Simulation summary

Calculations on an In atom (bonded to 6 O; 3.28 Å from the defect) at interstitial H (charge +1; as a hydroxyl; nearest metals In at 2.6 Å, In at 2.6 Å, In at 2.6 Å, In at 2.8 Å and In at 3.2 Å) in indium gallium oxide (amorphous, 3 In per 1 Ga) with r²SCAN (remark: not checked against measurements; a learned potential made the glass; includes a lasting rearrangement of the glass; without the cell's charged background, about 0.2 eV higher per unit of positive charge; with the core hole its sign may differ) yield an In 1s XPS binding energy shift (initial-state approximation) referenced to the mean of all In sites in the defect-free film of -0.65 eV and an In 1s binding energy shift in the initial-state approximation, relative to the same atom without the defect of -0.06 eV. Calculations on an In atom (neighbours O at 2.13, 2.16, 2.18, 2.21 and 2.61 Å; H at 1.81 Å; nearest metal In at 3.24 Å; 1.81 Å from the defect) at interstitial H (charge -1; as H on metal; nearest metals In at 1.8 Å, In at 1.9 Å, In at 3.0 Å, In at 3.4 Å and Zn at 3.7 Å) in indium zinc oxide (amorphous, 2 In per 1 Zn) with r²SCAN (remark: not checked against measurements; a learned potential made the glass; usually not the lowest form at this charge; includes a lasting rearrangement of the glass; without the cell's charged background, about 0.2 eV higher per unit of positive charge; with the core hole its sign may differ) yield an In 1s XPS binding energy shift (initial-state approximation) referenced to the mean of all In sites in the defect-free film of 0.25 eV and an In 1s binding energy shift in the initial-state approximation, relative to the same atom without the defect of -0.12 eV. Calculations on an In atom (bonded to 5 O; 2.98 Å from the defect) at an O vacancy holding two H (charge +2; as one H on metal and a hydroxyl; the missing O was bonded to 2 In and 1 Zn; nearest metals Zn at 1.8 Å, In at 2.2 Å, In at 2.5 Å, In at 3.4 Å and In at 3.4 Å) in indium zinc oxide (amorphous, 5 In per 1 Zn) with r²SCAN (remark: not checked against measurements; a learned potential made the glass; without the cell's charged background, about 0.2 eV higher per unit of positive charge; with the core hole its sign may differ) yield an In 1s XPS binding energy shift (initial-state approximation) referenced to the mean of all In sites in the defect-free film of 0.39 eV and an In 1s binding energy shift in the initial-state approximation, relative to the same atom without the defect of 0.32 eV. With r²SCAN, we obtain for an In atom (bonded to 5 O; 2.83 Å from the defect) at interstitial H (charge +1; as a hydroxyl; nearest metals In at 2.6 Å, In at 2.6 Å, In at 2.6 Å, Ga at 2.7 Å and In at 2.8 Å) in non-crystalline In–Ga–Zn oxide with [In]:[Ga]:[Zn] = 3:1:1 (remark: not checked against measurements; a learned potential made the glass; includes a lasting rearrangement of the glass; without the cell's charged background, about 0.2 eV higher per unit of positive charge; with the core hole its sign may differ) an In 1s XPS binding energy shift (initial-state approximation) referenced to the mean of all In sites in the defect-free film of -0.06 eV and an In 1s binding energy shift in the initial-state approximation, relative to the same atom without the defect of -0.21 eV. Calculations on an In atom (with a share of the trapped electrons; neighbours O at 2.10, 2.12 and 2.15 Å; nearest metal In at 2.72 Å; 2.02 Å from the defect) at an O vacancy (charge 0; the missing O was bonded to 3 In; nearest metals In at 1.8 Å, In at 2.0 Å, In at 2.5 Å, Zn at 3.4 Å and Ga at 3.5 Å) in non-crystalline In–Ga–Zn oxide with [In]:[Ga]:[Zn] = 2:3:1 with r²SCAN (remark: not checked against measurements; a learned potential made the glass; with the core hole its sign may differ) yield an In 1s XPS binding energy shift (initial-state approximation) referenced to the mean of all In sites in the defect-free film of 0.28 eV and an In 1s binding energy shift in the initial-state approximation, relative to the same atom without the defect of 0.46 eV. Calculations on an In atom (neighbours O at 2.12, 2.14, 2.15 and 2.19 Å; H at 1.76 Å; nearest metal Ga at 3.15 Å; 1.76 Å from the defect) at interstitial H (charge -1; as H on metal; nearest metals In at 1.8 Å, Zn at 2.1 Å, Ga at 2.7 Å, Zn at 3.1 Å and Ga at 3.5 Å) in non-crystalline In–Ga–Zn oxide with [In]:[Ga]:[Zn] = 3:2:1 with r²SCAN (remark: not checked against measurements; a learned potential made the glass; usually not the lowest form at this charge; without the cell's charged background, about 0.2 eV higher per unit of positive charge; with the core hole its sign may differ) yield an In 1s XPS binding energy shift (initial-state approximation) referenced to the mean of all In sites in the defect-free film of -0.21 eV and an In 1s binding energy shift in the initial-state approximation, relative to the same atom without the defect of -0.32 eV. With r²SCAN, we obtain for an In atom (bonded to 5 O; 2.60 Å from the defect) at two interstitial H from a split H2 (charge 0; as one H on metal and a hydroxyl; the metals nearest to either H are In at 1.8 Å, In at 2.6 Å, In at 2.6 Å, In at 2.6 Å and In at 2.7 Å) in non-crystalline In–Ga–Zn oxide with [In]:[Ga]:[Zn] = 4:1:1 (remark: not checked against measurements; a learned potential made the glass; with the core hole its sign may differ) an In 1s XPS binding energy shift (initial-state approximation) referenced to the mean of all In sites in the defect-free film of -0.07 eV and an In 1s binding energy shift in the initial-state approximation, relative to the same atom without the defect of 0.28 eV. Calculations on an In atom (bonded to 6 O; to 5 O without the defect; 3.72 Å from the defect) at an O vacancy (charge +2; the missing O was bonded to 3 In and 1 Ga; nearest metals In at 2.4 Å, In at 2.5 Å, Ga at 2.6 Å, In at 2.8 Å and Zn at 3.4 Å) in non-crystalline In–Ga–Zn oxide with [In]:[Ga]:[Zn] = 5:1:6 with r²SCAN (remark: not checked against measurements; a learned potential made the glass; without the cell's charged background, about 0.2 eV higher per unit of positive charge; with the core hole its sign may differ) yield an In 1s XPS binding energy shift (initial-state approximation) referenced to the mean of all In sites in the defect-free film of -0.12 eV and an In 1s binding energy shift in the initial-state approximation, relative to the same atom without the defect of 0.04 eV.